First-principles data

Formula; Symmetry; Functional; Elastic constant C33 [GPa]; Elastic constant C44 [GPa]; Poisson's ratio (Voigt–Reuss–Hill average); Isotropic aggregate VP [km s⁻¹]; Transverse wave speed cT in a polycrystalline solid [km s⁻¹]; Elastic-constant Debye temperature TD [K]
LaMgAg₂In₂; P-3m1; HSE06 hybrid DFT; 64.92; 23.36; 0.329; 3.603; 1.819; 210.2